Computed values

crystal	symmetry	method	remark	energy relative to the composition-weighted average of MgCdZn2Te4 and MgCdZn2Se4 in their I-42m forms [meV/atom]
MgCdZn2Te2Se2	C2	PBEsol+D3(BJ)	doubtful: it includes the strain energy of another functional's geometry	7.659